r2SCAN+rVV10 with independent particles and HSE06's gap gives triclinic Br3Cl2F3 (P1, No. 1) an electronic permittivity by independent particles of 3.91, a Abbe number of 11.0, a spread of the onset of absorption between polarisations of 0.34 eV, a limiting solar efficiency of a film 500 nm thick of 2.6 % and an absorption coefficient at 589 nm of 0.00 per μm.
an independent-particle absorption spectrum (r2SCAN+rVV10, shifted to HSE06's gap) gives ZnAl3ZrN5 (R3m) an electronic permittivity by independent particles of 5.38, a long-wave birefringence by independent particles of 0.040, a long-wave refractive index by independent particles of 2.32, a spread of the onset of absorption between polarisations of 0.01 eV and a calculated height of the onset of absorption above the band gap of 1.14 eV.
r2SCAN+rVV10 with independent particles and HSE06's gap predicts that tetragonal HgLi2SiTe4 (I-42m, No. 121) (gap: HSE06, wavelength: 2000, thickness: 500) has an electronic permittivity by independent particles of 7.57.
r2SCAN+rVV10 with independent particles and HSE06's gap gives Li4CaSn4Te7 (P3m1) an electronic permittivity by independent particles of 18.33, a spread of the onset of absorption between polarisations of 0.43 eV, a limiting solar efficiency of a film 30 nm thick of 12.6 % and an absorption coefficient at 589 nm of 56.44 per μm.
an independent-particle absorption spectrum (r2SCAN+D4, shifted to HSE06's gap) gives rhombohedral Ti2HfSe3S3 (R3, No. 146) an electronic permittivity by independent particles of 13.24, a spread of the onset of absorption between polarisations of 0.46 eV, an absorption coefficient at 1550 nm of 0.00 per μm and a calculated height of the onset of absorption above the band gap of 0.51 eV.
r2SCAN+rVV10 with independent particles and HSE06's gap predicts that orthorhombic CsBr4Cl (Cmcm, No. 63) has an electronic permittivity by independent particles of 4.21, a Abbe number of 9.0, a limiting solar efficiency of a film 500 nm thick of 1.2 % and an absorption coefficient at 589 nm of 0.00 per μm.
an independent-particle absorption spectrum (r2SCAN, shifted to HSE06's gap) predicts that hexagonal NbNaO2 (P63/mmc, No. 194) has an electronic permittivity by independent particles of 7.30, a long-wave birefringence by independent particles of 0.944, a long-wave refractive index by independent particles of 2.70 and a calculated height of the onset of absorption above the band gap of 0.14 eV.
r2SCAN+rVV10 with independent particles and HSE06's gap gives trigonal W4Cd3Se8Br6 (P312, No. 149) an electronic permittivity by independent particles of 7.64, a spread of the onset of absorption between polarisations of 0.66 eV, a limiting solar efficiency of a film 500 nm thick of 24.8 % and an absorption coefficient at 589 nm of 8.14 per μm.
an independent-particle absorption spectrum (r2SCAN, shifted to HSE06's gap) gives orthorhombic ordered K0.4Na0.6AuH3 (Fmmm, No. 69) an electronic permittivity by independent particles of 9.44, a long-wave birefringence by independent particles of 1.001, a long-wave refractive index by independent particles of 3.07, a spread of the onset of absorption between polarisations of 0.72 eV and a calculated height of the onset of absorption above the band gap of 0.08 eV.
r2SCAN+rVV10 with independent particles and HSE06's gap predicts that tetragonal ZnCuAsSe4 (I-4, No. 82) has an electronic permittivity by independent particles of 10.79, a spread of the onset of absorption between polarisations of 0.13 eV and an absorption coefficient at 589 nm of 43.84 per μm.
r2SCAN+D4 with independent particles and HSE06's gap predicts that triclinic niobium oxydibromide (NbOBr2) (P-1, No. 2) (gap: HSE06, wavelength: 473, thickness: 500) has an electronic permittivity by independent particles of 5.53.
r2SCAN with independent particles and r2SCAN's gap predicts that trigonal CdBaSbH (P-3m1, No. 164) has an electronic permittivity by independent particles of 10.53 and a spread of the onset of absorption between polarisations of 0.32 eV.
r2SCAN+rVV10 with independent particles and HSE06's gap predicts that monoclinic LaOBr2 (C2/m, No. 12) has an electronic permittivity by independent particles of 4.53, a Abbe number of 15.7, a limiting solar efficiency of a film 500 nm thick of 1.5 % and an absorption coefficient at 589 nm of 0.00 per μm.
r2SCAN+rVV10 with independent particles and HSE06's gap predicts that triclinic SnI3Cl3 (P-1, No. 2) has an electronic permittivity by independent particles of 4.87, a spread of the onset of absorption between polarisations of 0.69 eV, a limiting solar efficiency of a film 500 nm thick of 13.0 % and an absorption coefficient at 589 nm of 0.00 per μm.
r2SCAN with independent particles and HSE06's gap predicts that monoclinic Ca2P2S6 (P21/c, No. 14) has an electronic permittivity by independent particles of 5.17, a Abbe number of 20.1, a spread of the onset of absorption between polarisations of 0.14 eV and an absorption coefficient at 589 nm of 0.00 per μm.
r2SCAN+rVV10 with independent particles and HSE06's gap predicts that orthorhombic Ag3LiTe4 (Pnma, No. 62) has an electronic permittivity by independent particles of 14.59, a spread of the onset of absorption between polarisations of 0.34 eV, a limiting solar efficiency of a film 30 nm thick of 16.9 % and an absorption coefficient at 589 nm of 54.09 per μm.
r2SCAN+rVV10 with independent particles and r2SCAN+rVV10's gap gives monoclinic MgKSiP2 (C2/m, No. 12) an electronic permittivity by independent particles of 8.00 and a spread of the onset of absorption between polarisations of 0.73 eV.
r2SCAN with independent particles and r2SCAN's gap predicts that trigonal caesium hexafluorohafnate (Cs2HfF6) (P-3m1, No. 164) (gap: own, wavelength: 589, thickness: 500) has an electronic permittivity by independent particles of 2.40.
r2SCAN+rVV10 with independent particles and r2SCAN+rVV10's gap predicts that rhombohedral GeAsTe3 (R-3, No. 148) has an electronic permittivity by independent particles of 22.97 and a spread of the onset of absorption between polarisations of 0.06 eV.
r2SCAN with independent particles and HSE06's gap gives rhombohedral Al12Ag2Sr7O24 (R3m, No. 160) an electronic permittivity by independent particles of 3.06, a Abbe number of 3.7, a spread of the onset of absorption between polarisations of 0.06 eV, a limiting solar efficiency of a film 500 nm thick of 6.2 % and an absorption coefficient at 589 nm of 0.00 per μm.
r2SCAN with independent particles and HSE06's gap gives Cs2VOF5 (I4mm) (gap: HSE06, wavelength: 247, thickness: 500) an electronic permittivity by independent particles of 2.53.
r2SCAN+rVV10 with independent particles and r2SCAN+rVV10's gap predicts that tetragonal SnIn2MgP4 (I-42m, No. 121) has an electronic permittivity by independent particles of 9.24 and a spread of the onset of absorption between polarisations of 0.01 eV.
r2SCAN with independent particles and HSE06's gap predicts that orthorhombic NbRbB2O6 (Pmn21, No. 31) has an electronic permittivity by independent particles of 3.10, a Abbe number of 33.2, a spread of the onset of absorption between polarisations of 0.10 eV and an absorption coefficient at 589 nm of 0.00 per μm.
r2SCAN+rVV10 with independent particles and HSE06's gap predicts that monoclinic Li4I2Te2O6 (P21/c, No. 14) has an electronic permittivity by independent particles of 4.66, a spread of the onset of absorption between polarisations of 0.28 eV, a limiting solar efficiency of a film 500 nm thick of 27.2 % and an absorption coefficient at 589 nm of 2.43 per μm.
an independent-particle absorption spectrum (r2SCAN, shifted to HSE06's gap) gives orthorhombic SnCuSbSe3 (Pmn21, No. 31) an electronic permittivity by independent particles of 9.76, a long-wave birefringence by independent particles of 0.029, a long-wave refractive index by independent particles of 3.12, a spread of the onset of absorption between polarisations of 0.24 eV and a calculated height of the onset of absorption above the band gap of 0.50 eV.
an independent-particle absorption spectrum (r2SCAN, shifted to HSE06's gap) predicts that trigonal In2CuNaO4 (P-3m1, No. 164) has an electronic permittivity by independent particles of 3.83, a long-wave birefringence by independent particles of 0.125, a long-wave refractive index by independent particles of 1.96, a spread of the onset of absorption between polarisations of 0.97 eV and a calculated height of the onset of absorption above the band gap of 2.31 eV.
r2SCAN+rVV10 with independent particles and HSE06's gap gives rhombohedral Na4Te3 (R-3m, No. 166) an electronic permittivity by independent particles of 6.20, a spread of the onset of absorption between polarisations of 0.37 eV, a limiting solar efficiency of a film 500 nm thick of 18.7 % and an absorption coefficient at 589 nm of 2.16 per μm.
r2SCAN with independent particles and HSE06's gap predicts that HgZn3Ge2S8 (C2) has an electronic permittivity by independent particles of 5.64, a Abbe number of 13.9, a spread of the onset of absorption between polarisations of 0.06 eV, a limiting solar efficiency of a film 500 nm thick of 3.0 % and an absorption coefficient at 589 nm of 0.00 per μm.
r2SCAN with independent particles and HSE06's gap predicts that orthorhombic MoZnBa3O7 (Cmcm, No. 63) has an electronic permittivity by independent particles of 4.70, a Abbe number of 17.3, a spread of the onset of absorption between polarisations of 0.02 eV, a limiting solar efficiency of a film 500 nm thick of 1.5 % and an absorption coefficient at 589 nm of 0.00 per μm.
r2SCAN+rVV10 with independent particles and HSE06's gap predicts that orthorhombic CuNaS (Pnma, No. 62) has an electronic permittivity by independent particles of 6.02, a spread of the onset of absorption between polarisations of 0.32 eV, a limiting solar efficiency of a film 500 nm thick of 24.8 % and an absorption coefficient at 589 nm of 3.23 per μm.
r2SCAN with independent particles and HSE06's gap predicts that tetragonal ZnSn4O8B2 (P-4, No. 81) has an electronic permittivity by independent particles of 4.12, a Abbe number of 10.7, a spread of the onset of absorption between polarisations of 0.05 eV, a limiting solar efficiency of a film 500 nm thick of 2.3 % and an absorption coefficient at 589 nm of 0.00 per μm.
r2SCAN+rVV10 with independent particles and HSE06's gap gives CsBr2Cl (Pnma) an electronic permittivity by independent particles of 3.87, a Abbe number of 11.6, a spread of the onset of absorption between polarisations of 0.28 eV and an absorption coefficient at 589 nm of 0.00 per μm.